Calculated properties

At the GGA-PBEsol level, tetragonal Mg₂GeO₄ (I4/mmm) shows an enthalpy of formation of -2.05 eV per atom.

At the rSCAN level, rhombohedral BiSc₂Se (R3m) (remark: doubtful: it includes the strain energy of another functional's geometry) shows an enthalpy of formation of -1.24 eV per atom.